Calculated properties

HfZrO4 (Pc), La on Zr's site next to a vacancy of O, on the O site with 1 Hf + 2 Zr neighbours at a mean 2.11 Å, net spin 0 μB at charge -1 and 1 μB at charge -2 / DFT (r2SCAN) (remark: one charge is never the lowest (negative U); the host also self-traps holes; such values missed their lab check) / spectral width of the emission at T = 0 K (h⁺ capture, initial q = -2) 0.47 eV
an interstitial N2 molecule in amorphous InGaZnO4 (cooled at 3 K/ps), mean over sites beside voids / DD-PBE0 + transition-state theory with r2SCAN prefactors (remark: a learned potential made the glass; not checked against measurements; a lower hop is often missed; one hop doesn't show how mobile it is) / decimal logarithm of the lowest-barrier N2 hopping rate per second at 100 °C, charge 0 -10.3 / decimal logarithm of the lowest-barrier N2 hopping rate per second at 250 °C, charge 0 -3.6 / decimal logarithm of the lowest-barrier N2 hopping rate per second at 400 °C, charge 0 0.0